Simulation summary

Q: What does harmonic transition-state theory on optB88-vdW//rev-vdW-DF2 give for Ru(tmm)(CO)* → Ru(CO)* + tmm* on the Ru(0001) surface (tmm: trimethylenemethane) (remark: the same calculation in rev-vdW-DF2 missed its lab check on barriers; close to its periodic image, so may depend on the cell's size)?
A: The decadic logarithm of the forward rate coefficient in s⁻¹ at 200 °C is 5.1, the decadic logarithm of the forward rate coefficient in s⁻¹ at 300 °C is 6.4, the decadic logarithm of the forward rate coefficient in s⁻¹ at 400 °C is 7.3 and the log10 of the backward rate constant in site⁻¹ s⁻¹ at 300 °C and unit coverages is 6.9.

Q: What does r2SCAN+rVV10 give for Rh_3 cluster on α-cristobalite SiO₂(101) with 4.9 single silanols per nm² (lowest-energy structure lying parallel to the surface) (remark: may include a change of the surface itself; the flat form isn't level)?
A: The d_min(Rh-Rh) in the cluster is 2.34 Å, the d_min(H_surf) is 2.26 Å, the total Bader charge of the cluster is 0.10 e, the Σm_Hirshfeld over the cluster atoms (spin only) is 3.0 Bohr magnetons and the adhesion energy from a single-point free-cluster reference at the supported geometry (positive if bound) is 1.59 eV.

Task: estimate the r2SCAN + T-matrix and Boltzmann transport result for Ga on Al's site in zinc-blende AlP in F-43m (neutral, 1e20 defects/cm³) (remark: this method missed its lab check).
Answer: average mass-only phonon-defect scattering rate at 1 THz 0.093 ns⁻¹, average mass-only phonon-defect scattering rate at 1.5 THz 0.59 ns⁻¹, average mass-only phonon-defect scattering rate at 2 THz 2.7 ns⁻¹, average mass-only phonon-defect scattering rate at 3 THz 55 ns⁻¹, average mass-only phonon-defect scattering rate at 4 THz 68 ns⁻¹ and average mass-only phonon-defect scattering rate at 6 THz 37 ns⁻¹

Task: estimate the PBEsol with a finer k-mesh on r2SCAN+rVV10 geometries result for the short-circuited Pt/PbTiO₃/Pt heterostructure (tetragonal P4mm film, all layers (001)-oriented) (13 cation planes thick, ending in PbO, fcc Pt strained to fit the film, abrupt single-domain model) (remark: the same calculation in HSE06 missed its lab check).
Answer: n-type Schottky barrier with polarisation pointing away from the interface 1.10 eV, electron barrier Φe at the interface with positive bound polarization charge 0.76 eV, hole injection barrier at the electrode from which the polarization points away 0.59 eV and Schottky barrier for holes ΦBp (P toward the contact) 0.93 eV

Task: estimate the HSE06 on r2SCAN geometries result for an O atom (bonded to 1 In, 1 Ga and 2 Zn; 3.94 Å from the defect) at an O vacancy holding one H (charge -1; as H on metal; the missing O was bonded to 1 In, 2 Ga and 1 Zn; nearest metals Ga at 2.0 Å, Zn at 2.0 Å, Ga at 2.2 Å, In at 2.4 Å and Zn at 3.3 Å) in non-crystalline InGaZnO₄ (remark: such values missed their lab check; a learned potential made the glass; it may ionize in a larger cell; metals trap two of the electrons, and in HSE06 such forms are almost never as stable as charge +1).
Answer: NQCC C_Q for ¹⁷O -2.00 MHz

Task: estimate the r2SCAN+rVV10 result for layered hexagonal (held flat) AlN with Sc on 33.3% of the cation sites (clamped to the wurtzite phase's (0001) plane at +1% biaxial strain, one quasi-random Al32Sc16N48 cell).
Answer: crystal volume per cation-sublattice site 20.85 Å3, c/a 1.347 and σin-plane, mean (+ tensile, − compressive) -19.5 GPa

Q: What does PBEsol give for O segregant at the N-terminated Cu(111)/TiN(111) coincidence interface (one impurity atom per 0.66 nm², near-coincidence match of 4:3 surface cells, in-plane rotation 30°, misfit accommodated by straining TiN -2.4% and -2.4%) (remark: the same calculation in r2SCAN missed its lab check; an idealized interface, with no sites tried inside the TiN)?
A: The Rice-Wang change in work of separation per solute atom, solute on the Cu fracture surface (negative if embrittling) is -1.66 eV.

Q: What does r2SCAN give for an O atom (bonded to 3 In and 1 Zn; 3.62 Å from the defect) at an O vacancy holding one H (charge +1; as H on metal; the missing O was bonded to 1 In, 1 Ga and 1 Zn; nearest metals Ga at 1.7 Å, Zn at 2.1 Å, In at 2.1 Å, In at 3.6 Å and In at 3.8 Å) in amorphous In-Ga-Zn oxide (In:Ga:Zn = 2:1:1) (remark: not checked against measurements; a learned potential made the glass; without the cell's charged background, about 0.2 eV higher per unit of positive charge; with the core hole its sign may differ)?
A: The initial-state O 1s core-level binding energy shift relative to the O average in the defect-free film is 0.61 eV and the initial-state O 1s core-level binding energy shift relative to the same atom in the defect-free structure is 0.09 eV.

Q: What does HSE06-D3(BJ) on r2SCAN+rVV10 geometries give for antiparallel bilayer HfSe₂ with eclipsed interfacial anions (AbC CbA stacking) (anion sites in capitals, lowest plane first, at a biaxial strain of +2%) (remark: not checked against measurements; sensitive to the layer spacing, which this method didn't relax)?
A: The stacking energy ΔE_stack relative to the AbC AcB registry is 116.68 meV per unit cell.

Task: estimate the r2SCAN on HSE06 geometries result for a carbon-for-nitrogen substitution next to a phosphorus-for-silicon substitution (CN–PSi) in beta-trisilicon tetranitride (charge -1, spin 1/2, on the N site with 3 Si at a mean 1.74 Å, about Cs symmetry, nucleus: Si with 4 N at 1.71 to 1.75 Å, 2.91 Å from the atom with the most spin, mean of 2 alike) (remark: this charge is never the stable one).
Answer: local spin population from Voronoi analysis 0.008 electrons

Q: What does LAK on r2SCAN geometries give for an In atom (bonded to 4 O and 1 H; to 6 O without the defect; 2.12 Å from the defect) at an O vacancy holding one H (charge +1; as H on metal; the missing O was bonded to 3 In; nearest metals In at 1.8 Å, In at 2.1 Å, In at 3.5 Å, In at 3.6 Å and In at 3.6 Å) in a-In-Zn-O (cation ratio In:Zn = 2:1) (remark: such values missed their lab check, which had only other elements; a learned potential made the glass; includes a lasting rearrangement of the glass)?
A: The nuclear quadrupole interaction constant C_Q(¹¹⁵In) is -212 MHz.

Task: estimate the transition-state theory on rev-vdW-DF2//r2SCAN+rVV10 (no better than guessing on published processes) result for the initial uptake of tricarbonyl(cycloheptatriene)molybdenum after the inhibitor bis(dimethylamino)dimethylsilane (100 Pa; a full layer wherever it stays) on bare W(110) vs. amorphous Si₃N₄ (4.3 nm⁻² NH₂, 4.3 nm⁻² NH) (P_prec = 10 Pa) (remark: this method missed its lab check on sticking probabilities; first steps on ideal surfaces, not a film's selectivity; one patch of a glass that a learned potential made; the slab has a lower form; this approach missed its lab check on selectivity; uptake on W(110) is rough).
Answer: orders of magnitude by which uptake on W(110) is faster than on Si₃N₄ at 150 °C -4.0, orders of magnitude by which uptake on W(110) is faster than on Si₃N₄ at 250 °C -3.9 and orders of magnitude by which uptake on W(110) is faster than on Si₃N₄ at 350 °C -3.8

Task: estimate the r2SCAN+rVV10 result for monolayer MoS₂ with 5.7 S per nm² replaced by O (A = 1.40 nm² per surface cell).
Answer: mean net atomic charge (Bader) of added O with 3 Mo neighbors -1.05 e and mean bonded O-Mo interatomic distance, added O attached to 3 Mo 2.100 Å

Q: What does RPBE//rev-vdW-DF2 give for SiCl adsorbed on Ru/Si-terminated CsCl-type RuSi(110) (remark: the same calculation in rev-vdW-DF2 missed its lab check)?
A: The reaction energy to form it from the gases SiH₄, HCl and H₂ is -1.06 eV.

Task: estimate the optB88-vdW//rev-vdW-DF2 result for the reaction Ir(MeCp)(chd)* → Ir(cyclo[C(CH2)CHCHCHCH])(chd)* + H* on Ir(111) precovered with 3.7 NH per nm² (1.61 nm² cell, chd: 1,3-cyclohexadiene) (remark: the same calculation in rev-vdW-DF2 missed its lab check on clean surfaces' barriers; the search may have missed a lower arrangement of the layer).
Answer: activation energy from the adsorbed reactant 1.28 eV

Task: estimate the LAK result for ε-HfH2 in I4/mmm (r2SCAN structure).
Answer: ⟨vF⟩ 6.51 ×10⁵ m/s